crystal, system, method, remark, result
[InCl3(H2O)3] + Cl⁻ = [InCl4(H2O)2]⁻ + H2O in water, -, ωB97M-V/SMD//B3LYP-D4 with 12 explicit outer waters plus a DLPNO-CCSD(T) correction found without them, the same calculation in ωB97M-V/SMD missed its lab check; the method's mean absolute error on like measurements is 2.3 log units, log10 K_assoc at T = 25 °C 2.4
binding of the H3SiO4⁻ anion to [Co(H2O)6]²⁺ yielding [Co(H3SiO4)(H2O)5]⁺ + H2O in water, "ligand, in any protonation state: silicate", r2SCAN-D4/SMD//B3LYP-D4 with 12 explicit outer waters, the same calculation in ωB97M-V/SMD missed its lab check; the method's mean absolute error on like measurements is 1.9 log units, log10 K_assoc at T = 25 °C 3.2
reaction [Al(C2H5NO2)(OH)(H2O)4]²⁺ + C2H4NO2⁻ ⇌ [Al(C2H4NO2)2(H2O)2]⁺ + 3 H2O in aqueous solution, "ligand, in any protonation state: glycinate", LC-ωPBE-D3(BJ)/SMD//B3LYP-D4 with no outer waters, the same calculation in ωB97M-V/SMD missed its lab check; the method's mean absolute error on like measurements is 8.8 log units, log10 K_assoc at T = 25 °C 20.3
[GeCl5(H2O)]⁻ + Cl⁻ = [GeCl6]²⁻ + H2O (aqueous), -, ωB97M-V/SMD//B3LYP-D4 with 12 explicit outer waters, this method missed its lab check; the method's mean absolute error on like measurements is 1.8 log units, log10 K_assoc at T = 25 °C -6.0; standard-state reaction Gibbs free energy (25 °C) 34.4 kJ mol⁻¹
formation of [In(C5H5N)(H2O)5]³⁺ from [In(H2O)6]³⁺ and C5H5N in water with loss of H2O, "ligand, in any protonation state: pyridine", ωB97M-V/C-PCM//B3LYP-D4 with no outer waters, the same calculation in ωB97M-V/SMD missed its lab check, log10 K_assoc at T = 25 °C 5.9
the aqueous equilibrium [WF6(H2O)] + F⁻ ⇌ [WF7]⁻ + H2O, -, DLPNO-CCSD(T)/CBS//B3LYP-D4 plus ωB97M-V/SMD solvation with no outer waters, the same calculation in ωB97M-V/SMD missed its lab check; the method's mean absolute error on like measurements is 9.5 log units, log10 K_assoc at T = 25 °C 25.5
formation of [In(NH3)2(H2O)4]³⁺ from [In(NH3)(H2O)5]³⁺ and NH3 in water with loss of H2O, -, ωB97M-V/C-PCM//B3LYP-D4 with no outer waters, the same calculation in ωB97M-V/SMD missed its lab check, log10 K_assoc at T = 25 °C 8.2
the aqueous equilibrium [Co(H2O)6]³⁺ + F⁻ ⇌ [CoF(H2O)5]²⁺ + H2O, -, r2SCAN-D4/SMD//B3LYP-D4 with no outer waters, the same calculation in ωB97M-V/SMD missed its lab check; the method's mean absolute error on like measurements is 8.8 log units, log10 K_assoc at T = 25 °C 24.1
reaction [In(H2O)6]³⁺ + H2P2O7²⁻ ⇌ [In(H2P2O7)(H2O)5]⁺ + H2O in aqueous solution, "ligand, in any protonation state: pyrophosphate", ωB97M-V/C-PCM//B3LYP-D4 with no outer waters, the same calculation in ωB97M-V/SMD missed its lab check, log10 K_assoc at T = 25 °C 27.3
reaction of [Pt(H2O)4]²⁺ with C3H4N2 in water to give [Pt(C3H4N2)(H2O)3]²⁺ and H2O, "ligand, in any protonation state: imidazole", PBE0-D3(BJ)/SMD//B3LYP-D4 with no outer waters, the same calculation in ωB97M-V/SMD missed its lab check; the method's mean absolute error on like measurements is 8.8 log units, log10 K_assoc at T = 25 °C 16.7
aqueous equilibrium [Ce(H2O)8]³⁺ + C6H5O7³⁻ ⇌ [Ce(C6H5O7)(H2O)6] + 2 H2O, "ligand, in any protonation state: citrate", r2SCAN-D4/SMD//B3LYP-D4 with no outer waters, "the same calculation in ωB97M-V/SMD missed its lab check; the method's mean absolute error on like measurements is 8.8 log units; Ce's f orbital was held fixed, which can move it by several kJ/mol", log10 K_assoc at T = 25 °C 20.9
aqueous binding of C6H4O2²⁻ to [Ca(H2O)9]²⁺ yielding [Ca(C6H4O2)(H2O)6] + 3 H2O, "ligand, in any protonation state: catecholate", ωB97M-V/C-PCM//B3LYP-D4 with no outer waters, the same calculation in ωB97M-V/SMD missed its lab check, log10 K_assoc at T = 25 °C 24.1